First-principles data

C2H12ClNNa2O8P2 (space group P21/m) / r²SCAN+rVV10 / chlorine electric field gradient (V_zz): 1.16 ×10²¹ V/m² / quadrupole asymmetry parameter for chlorine: 0.04 / unsigned quadrupole coupling constant (QCC) of Cl: 2.29 MHz / maximum chlorine nuclear quadrupole resonance (NQR) frequency: 1.14 MHz
K₂Cu₅(OH)₄Cl₈·2H₂O (space group Pc, No. 7) / r²SCAN+U / depth of the other spin channel's band edge below the valence band maximum: 0.08 eV / opposite-spin CBM relative to the overall CBM: 0.22 eV
Sr₂Au₃Sn₆ (space group P6̄2m, No. 189) / r2SCAN / Sr 4d partial density of states at the Fermi level per eV per Sr atom: 0.31 / Au 5d partial density of states at the Fermi level per eV per Au atom: 0.093 / Sn 5s partial density of states at the Fermi level per eV per Sn atom: 0.095 / Sn 5p partial density of states at the Fermi level per eV per Sn atom: 0.34
C₂₈H₃₀MnN₄O₈ (space group P1̄, No. 2) / r²SCAN+rVV10 / Mn local moment: 4.14 μ_B
ScHf₂Ni₉ (space group R3̄m, No. 166) / r2SCAN / heat of formation: -0.41 eV/atom
InMoF₆ (space group R3̄, No. 148) / r²SCAN+U / C15: 2.3 GPa
glaserite-type K₃HoV₂O₈ / r2SCAN / vanadium electric field gradient (V_zz): -2.78 ×10²¹ V/m² / quadrupole asymmetry parameter for vanadium: 0.00 / unsigned quadrupole coupling constant (QCC) of V: 3.49 MHz / maximum vanadium nuclear quadrupole resonance (NQR) frequency: 0.748 MHz
LaNb2Ga2 (space group I4/mmm) / r2SCAN / heat of formation: -0.38 eV/atom
Y₂Pd₅Ga₅ (space group Pmmm, No. 47) / r2SCAN / heat of formation: -0.80 eV/atom
Na₂SiS₃ (space group P2₁/c, No. 14) / r2SCAN / hole effective mass along [101̄]: 2.0 mₑ / hole eff. mass (10° from [101]): 3.6 mₑ / hole eff. mass (b direction): 3.9 mₑ
ScNiRu₂Ga₄ (space group R3̄m, No. 166) / r2SCAN / V/N: 14.6 Å^3/atom
Y3RuZn (space group Fmmm) / r2SCAN / bulk modulus B_0: 62 GPa
Ti₄Ru₃Zn (space group Pmmm, No. 47) / r2SCAN / absorption cross section per unit volume of a small sphere in water from 400 to 700 nm: 8.0 μm²/μm³ / absorption cross section per unit volume of a small sphere in water from 700 to 1350 nm: 2.7 μm²/μm³
NaAuS (space group Ccce, No. 68) / r2SCAN / calculated minimum vertical gap between the valence and conduction bands: 2.70 eV / calculated SOC-corrected band gap: 2.46 eV
Cs2AuCl5 (space group I4mm) / r²SCAN with spin–orbit coupling / energy separation of the spin-split valence bands: 3 meV / conduction-band spin splitting Δ_c: 0.00 meV
MgZn2-type DyOs₂ / r2SCAN / N(E_F): 1.00 per eV per atom
Rb₂TlNpCl₆ (space group P2₁/c, No. 14) / r²SCAN+U / Np local moment: 3.70 μ_B
C₄H₁₄Cl₂N₂OV (space group C2/c, No. 15) / r²SCAN+rVV10 / number of 2p electrons per carbon atom in filled states: 3.1 / occupied C 2p band centre relative to the VBM: -5.85 eV / number of 2p electrons per oxygen atom in filled states: 4.6 / occupied O 2p band centre relative to the VBM: -3.96 eV / number of 3p electrons per chlorine atom in filled states: 5.6 / occupied Cl 3p band centre relative to the VBM: -2.92 eV
RbLiOsBr₆ (space group P312, No. 149) / r²SCAN+rVV10 / conduction-band density-of-states effective mass: 10 mₑ / effective density of states in the conduction band at 300 K: 8.5e+20 cm^-3 / separation between the lowest conduction band and the next one of the same spin: 0.05 eV / effective mass (holes): 8.6 mₑ / m_h* (DOS): 7.3 mₑ / effective valence band density of states (300 K): 5e+20 cm^-3
CuMg₂(AsO₄)₂ (space group P1̄, No. 2) / HSE06 / calculated bandgap energy: 4.29 eV
Hf₃Mn₂Al₆ (space group Pmmn, No. 59) / r2SCAN / DOS at E_F with SOC: 0.43 per eV per atom / E_coh with spin-orbit coupling: 4.60 eV/atom
La₂Fe₂Si₂N (space group C2/m, No. 12) / r2SCAN / silicon electric field gradient (V_zz): 3.18 ×10²¹ V/m² / quadrupole asymmetry parameter for silicon: 0.48 / nitrogen electric field gradient (V_zz): -1.13 ×10²¹ V/m² / quadrupole asymmetry parameter for nitrogen: 0.43 / unsigned quadrupole coupling constant (QCC) of N: 0.560 MHz / maximum nitrogen nuclear quadrupole resonance (NQR) frequency: 0.480 MHz
Y₃Pd₁₂Ag (space group P4/mmm, No. 123) / r2SCAN / ħω_p: 3.64 eV / v_F,rms: 3.55 ×10⁵ m/s / ρ_0λ product: 17.2 ×10⁻¹⁶ Ω m² / ω_p,min: 2.54 eV / largest intraband plasma frequency: 4.08 eV / product of resistivity and electron mean free path along the most favourable axis: 14.5 ×10⁻¹⁶ Ω m²
TiPt₈Zn₂ (space group C2/m, No. 12) / r2SCAN / closest Pt–Zn contact distance: 2.64 Å / closest Ti–Pt contact distance: 2.70 Å
Pd₂Cu₃ (space group P4/mmm, No. 123) / r2SCAN / mean Bader effective charge Q_B of Pd: -0.28 e / mean Bader effective charge Q_B of Cu: 0.18 e
Ag2InSn2 (space group P-1) / r2SCAN / distance between nearest silver atoms: 2.81 Å / closest Ag–In contact distance: 2.82 Å / closest Ag–Sn contact distance: 2.86 Å
InAlSb₂ (space group P4̄m2, No. 115) / GW (G0W0@r²SCAN) / calculated minimum vertical gap between the valence and conduction bands: 1.39 eV / Z_VBM: 0.77 / CBM quasiparticle weight Z: 0.78 / calculated SOC-corrected band gap: 1.17 eV / calculated smallest direct gap including spin–orbit coupling (SOC): 1.17 eV
Pd3Cu2Ag (space group P4/mmm) / r2SCAN / ε″ (interband, 3 eV): 10 / ε″ (interband, 5 eV): 5.2
Ca₂Co₂Sn₂C (space group C2/m, No. 12) / r2SCAN (remark: metallic, and in good metals electrons carry most of the heat) / ratio of bulk to shear moduli (K/G): 2.00 / longitudinal sound velocity v_L: 4.67 km/s / transverse elastic wave velocity v_t: 2.56 km/s / Debye sound velocity v_D: 2.85 km/s / Debye temperature: 316 K / minimum lattice thermal conductivity κ_min: 0.75 W m-1 K-1
SeI₃ (space group C2/m, No. 12) / r²SCAN with spin–orbit coupling / r2SCAN E_g w/ SOC: 1.24 eV
Mn5O8 (space group C2/m) / r²SCAN+U / number of 3d electrons per manganese atom in filled states: 4.9 / occupied Mn 3d band centre relative to the VBM: -3.91 eV / number of 2p electrons per oxygen atom in filled states: 5.0 / occupied O 2p band centre relative to the VBM: -3.82 eV
Tl3La2PmS6 (space group C2/m) / r²SCAN+rVV10 / closest Pm–S contact distance: 2.83 Å / closest La–S contact distance: 2.89 Å / closest Tl–S contact distance: 3.23 Å